## Y8AuGe3Te4 [R-3m, #166]
r²SCAN+rVV10 results
electric field gradient (EFG) Vzz at gold nuclei: -11.4 ×10²¹ V/m²
(Vxx − Vyy)/Vzz at the Au site: 0.00
absolute value of the nuclear quadrupole coupling constant of gold: 151 MHz
highest Au NQR frequency: 75.4 MHz

## La4PtAg3 [P4/mmm, #123]
DFT (r2SCAN) results
electric field gradient (EFG) Vzz at platinum nuclei: -2.57 ×10²¹ V/m²
(Vxx − Vyy)/Vzz at the Pt site: 0.00

## Li2Ti2RhIrGa2 [P-4m2]
DFT (r2SCAN) results
electric field gradient (EFG) Vzz at iridium nuclei: -0.21 ×10²¹ V/m²
(Vxx − Vyy)/Vzz at the Ir site: 0.00
absolute value of the nuclear quadrupole coupling constant of iridium: 4.13 MHz
highest Ir NQR frequency: 2.07 MHz

## CrRh2Ir [P4/mmm, #123]
DFT (r2SCAN) results
electric field gradient (EFG) Vzz at iridium nuclei: -5.35 ×10²¹ V/m²
(Vxx − Vyy)/Vzz at the Ir site: 0.00
absolute value of the nuclear quadrupole coupling constant of iridium: 106 MHz
highest Ir NQR frequency: 52.8 MHz

## BaPdAuGa2 [P4/nmm]
DFT (r2SCAN) results
electric field gradient (EFG) Vzz at gold nuclei: 10.8 ×10²¹ V/m²
(Vxx − Vyy)/Vzz at the Au site: 0.00
absolute value of the nuclear quadrupole coupling constant of gold: 143 MHz
highest Au NQR frequency: 71.7 MHz

## HfZr2Au4Sn4 [I-42m, #121]
DFT (r2SCAN) results
electric field gradient (EFG) Vzz at gold nuclei: 6.18 ×10²¹ V/m²
(Vxx − Vyy)/Vzz at the Au site: 0.49
absolute value of the nuclear quadrupole coupling constant of gold: 81.8 MHz
highest Au NQR frequency: 42.5 MHz

## Sr3LaCd4 [P4/mmm, #123]
DFT (r2SCAN) results
electric field gradient (EFG) Vzz at lanthanum nuclei: 4.13 ×10²¹ V/m²
(Vxx − Vyy)/Vzz at the La site: 0.00
absolute value of the nuclear quadrupole coupling constant of lanthanum: 20.6 MHz
highest La NQR frequency: 4.41 MHz

## AuI [P42/ncm]
r²SCAN+rVV10 results
electric field gradient (EFG) Vzz at gold nuclei: -26.5 ×10²¹ V/m²
(Vxx − Vyy)/Vzz at the Au site: 0.33
absolute value of the nuclear quadrupole coupling constant of gold: 350 MHz
highest Au NQR frequency: 178 MHz

## La2Au3Ga6 [P-62m, #189]
DFT (r2SCAN) results
electric field gradient (EFG) Vzz at gold nuclei: 4.03 ×10²¹ V/m²
(Vxx − Vyy)/Vzz at the Au site: 0.61

## MnNi2Pt [I-4m2, #119]
DFT (r2SCAN) results
electric field gradient (EFG) Vzz at platinum nuclei: -1.34 ×10²¹ V/m²
(Vxx − Vyy)/Vzz at the Pt site: 0.00

## Sr4IrGa [C2/c, #15]
DFT (r2SCAN) results
electric field gradient (EFG) Vzz at iridium nuclei: -26.3 ×10²¹ V/m²
(Vxx − Vyy)/Vzz at the Ir site: 0.17
absolute value of the nuclear quadrupole coupling constant of iridium: 519 MHz
highest Ir NQR frequency: 261 MHz

## La3Pt2 [R-3]
DFT (r2SCAN) results
electric field gradient (EFG) Vzz at platinum nuclei: -19.2 ×10²¹ V/m²
(Vxx − Vyy)/Vzz at the Pt site: 0.38

## TaNiAu [Imm2, #44]
DFT (r2SCAN) results
electric field gradient (EFG) Vzz at gold nuclei: 6.23 ×10²¹ V/m²
(Vxx − Vyy)/Vzz at the Au site: 0.49
absolute value of the nuclear quadrupole coupling constant of gold: 82.4 MHz
highest Au NQR frequency: 42.8 MHz

## BaAu2S2 [I41/amd]
r²SCAN+rVV10 results
electric field gradient (EFG) Vzz at gold nuclei: -51.2 ×10²¹ V/m²
(Vxx − Vyy)/Vzz at the Au site: 0.27

## Ir2In3 [P-3m1, #164]
DFT (r2SCAN) results
electric field gradient (EFG) Vzz at iridium nuclei: -2.90 ×10²¹ V/m²
(Vxx − Vyy)/Vzz at the Ir site: 0.00
absolute value of the nuclear quadrupole coupling constant of iridium: 57.3 MHz
highest Ir NQR frequency: 28.7 MHz

## Dy7Ir2Te2 [Imm2, #44]
DFT (r2SCAN) results
electric field gradient (EFG) Vzz at iridium nuclei: 26.1 ×10²¹ V/m²
(Vxx − Vyy)/Vzz at the Ir site: 0.48
absolute value of the nuclear quadrupole coupling constant of iridium: 515 MHz
highest Ir NQR frequency: 267 MHz

## NiPtTe4 [P2/m, #10]
r²SCAN+rVV10 results
electric field gradient (EFG) Vzz at platinum nuclei: 7.10 ×10²¹ V/m²
(Vxx − Vyy)/Vzz at the Pt site: 0.30

## Y3Mg3IrCuAu [P-6, #174]
DFT (r2SCAN) results
electric field gradient (EFG) Vzz at gold nuclei: 15.3 ×10²¹ V/m²
(Vxx − Vyy)/Vzz at the Au site: 0.00
absolute value of the nuclear quadrupole coupling constant of gold: 202 MHz
highest Au NQR frequency: 101 MHz

## BaMgAg2Au [Imm2, #44]
DFT (r2SCAN) results
electric field gradient (EFG) Vzz at gold nuclei: -19.3 ×10²¹ V/m²
(Vxx − Vyy)/Vzz at the Au site: 0.38
absolute value of the nuclear quadrupole coupling constant of gold: 255 MHz
highest Au NQR frequency: 131 MHz

## Ni3Ir2B2 [C2/m, #12]
DFT (r2SCAN) results
electric field gradient (EFG) Vzz at iridium nuclei: 8.02 ×10²¹ V/m²
(Vxx − Vyy)/Vzz at the Ir site: 0.60
absolute value of the nuclear quadrupole coupling constant of iridium: 158 MHz
highest Ir NQR frequency: 83.7 MHz

## SrIr2Si2 [Fddd, #70]
DFT (r2SCAN) results
electric field gradient (EFG) Vzz at iridium nuclei: -8.10 ×10²¹ V/m²
(Vxx − Vyy)/Vzz at the Ir site: 0.43

## NbPd6Pt2 [C2/m]
DFT (r2SCAN) results
electric field gradient (EFG) Vzz at platinum nuclei: -9.15 ×10²¹ V/m²
(Vxx − Vyy)/Vzz at the Pt site: 0.32

## CsKHg2Sb2 [P-3m1]
r²SCAN+rVV10 results
electric field gradient (EFG) Vzz at mercury nuclei: 46.1 ×10²¹ V/m²
(Vxx − Vyy)/Vzz at the Hg site: 0.00
absolute value of the nuclear quadrupole coupling constant of mercury: 431 MHz
highest Hg NQR frequency: 216 MHz

## ScAuZn4 [P6/mmm]
DFT (r2SCAN) results
electric field gradient (EFG) Vzz at gold nuclei: -14.1 ×10²¹ V/m²
(Vxx − Vyy)/Vzz at the Au site: 0.00

## NaHgAlCl6 [C2]
r²SCAN+rVV10 results
electric field gradient (EFG) Vzz at mercury nuclei: -60.1 ×10²¹ V/m²
(Vxx − Vyy)/Vzz at the Hg site: 0.00

## Y3Pt4Ge4 [Immm, #71]
DFT (r2SCAN) results
electric field gradient (EFG) Vzz at platinum nuclei: -13.6 ×10²¹ V/m²
(Vxx − Vyy)/Vzz at the Pt site: 0.12

## NiAuZn2 [P4/mmm]
DFT (r2SCAN) results
electric field gradient (EFG) Vzz at gold nuclei: -3.28 ×10²¹ V/m²
(Vxx − Vyy)/Vzz at the Au site: 0.06

## La4Mg3Co [P4/mmm, #123]
DFT (r2SCAN) results
electric field gradient (EFG) Vzz at cobalt nuclei: -1.21 ×10²¹ V/m²
(Vxx − Vyy)/Vzz at the Co site: 0.00
absolute value of the nuclear quadrupole coupling constant of cobalt: 12.2 MHz
highest Co NQR frequency: 2.62 MHz

## TiAuGa [P63/mmc, #194]
DFT (r2SCAN) results
electric field gradient (EFG) Vzz at gold nuclei: 17.3 ×10²¹ V/m²
(Vxx − Vyy)/Vzz at the Au site: 0.00

## NiAuTe2 [R-3m, #166]
r²SCAN+rVV10 results
electric field gradient (EFG) Vzz at gold nuclei: -38.6 ×10²¹ V/m²
(Vxx − Vyy)/Vzz at the Au site: 0.00

## Y5PtAg4 [P4/mmm, #123]
DFT (r2SCAN) results
electric field gradient (EFG) Vzz at platinum nuclei: -3.69 ×10²¹ V/m²
(Vxx − Vyy)/Vzz at the Pt site: 0.00

## La2NiSi [R3m, #160]
DFT (r2SCAN) results
electric field gradient (EFG) Vzz at nickel nuclei: 8.20 ×10²¹ V/m²
(Vxx − Vyy)/Vzz at the Ni site: 0.00
absolute value of the nuclear quadrupole coupling constant of nickel: 32.1 MHz
highest Ni NQR frequency: 16.1 MHz
electric field gradient (EFG) Vzz at silicon nuclei: 0.24 ×10²¹ V/m²
(Vxx − Vyy)/Vzz at the Si site: 0.00